First-principles data

r²SCAN run on orthorhombic Mg2Au8Ge (magnesium gold germanide) (Immm) finished: resistivity times mean free path along worst axis = 15.2 ×10⁻¹⁶ Ω m²